Simulation summary

## bixbyite In2O3 [Ia-3], Cu on In's site, S6-symmetric In site, neutral, 2 unpaired electrons, 1e20 defects/cm³
PBEsol (partly with r2SCAN force constants) + T-matrix and Boltzmann transport results
remark: the same calculation in r2SCAN missed its lab check; leaves out scattering by the defect's spin or reorientation
lattice contribution to the thermal conductivity at 200 K: 20.6 W m⁻¹ K⁻¹
lattice contribution to the thermal conductivity at 400 K: 8.92 W m⁻¹ K⁻¹
lattice contribution to the thermal conductivity at 600 K: 5.95 W m⁻¹ K⁻¹

## isolated neutral Fe–Ga atom pair, lowest electronic state found, head-on collision, by centre-of-mass energy
scalar-relativistic PBE0 results
remark: not checked against measurements
turning-point distance for a collision energy of 1000 eV: 0.535 Å
turning-point distance for a collision energy of 3000 eV: 0.3807 Å

## amorphous InGaZnO4 (quenching rate = 3 K/ps) containing one interstitial O2 molecule, at a site beside a void where it rests at charge 0 as a triplet O2 molecule, with O bonded to no metal, and O bonded to no metal
HSE06 results
remark: a learned potential made the glass; not checked against measurements, and a related check on crystals missed; one site in one model
E_CBM - E(2−/0): 0.48 eV
E_CBM - E(−/0): 0.60 eV
E_CBM - E(2−/−): 0.35 eV

## thermal atomic layer deposition of Mo on Mo(321) using Mo(CO)6, O3 and H2, pulsed in that order, doses: 10 Pa for 2 s then 100 Pa for 10 s then 100 Pa for 10 s, with 5 s purges
a mean-field microkinetic model on optB88-vdW//rev-vdW-DF2 (worse than guessing on published processes) results
remark: this model missed its lab check; every site acts as a step edge in the model; the model has no sink for the precursor's carbon, so any that stays limits growth; saturation is unsure, as dense layers rebuild the surface; unlimited, CVD-like growth from an endless supply of gas, with solid C favoured
net Mo atom uptake per ALD cycle at 300 °C: 54000 atoms/nm²
net Mo atom uptake per ALD cycle at 400 °C: 9200 atoms/nm²

## the reaction Al(Me-amd)I* → AlI* + Me-amd* on Al/Co-terminated CoAl(110), Me-amd: N,N'-dimethylacetamidinate
RPBE//rev-vdW-DF2 results
remark: this method puts whole depositions too far uphill; a bond is so stretched that an adsorbate may be little more than its pieces
Δ_rE for separately adsorbed species: 0.95 eV

## a-In–Ga–Zn–O with cation ratio In:Ga:Zn = 3:1:2, In atom (neighbours O at 2.04, 2.08, 2.19 and 2.20 Å; nearest metal Zn at 3.01 Å; 1.9 Å from the defect) with the most spin in its sphere at an O vacancy (charge +1; the missing O was bonded to 4 In; nearest metals In at 1.9 Å, In at 2.2 Å, In at 2.3 Å, In at 2.4 Å and Ga at 3.4 Å)
HSE06 on r2SCAN geometries results
remark: a learned potential made the glass; it may ionize in a larger cell
s-like net spin within the atom's PAW radius: 0.102 electrons
p-electron spin moment of the atom within its PAW sphere: 0.070 electrons
d-orbital spin population in the atom's PAW sphere: 0.010 electrons

## gas-phase ion-pair process e⁻ + Zr(GeH3)Cl3 → ZrCl3⁺ + GeH3⁻ + e⁻
ωB97M-V//ωB97X-D3(BJ) results
remark: not checked against measurements
thermochemical threshold at 0 K: 8.52 eV

## WC [P-6m2], O trapped at a vacancy of W
RPBE on rescaled r2SCAN geometries results
remark: not checked against measurements
log10 of the vacancy concentration per host atom required to trap 50% of the O at 100 °C: -56.3
log10 of the vacancy concentration per host atom required to trap 50% of the O at 400 °C: -31.9
log10 of the vacancy concentration per host atom required to trap 50% of the O at 800 °C: -20.6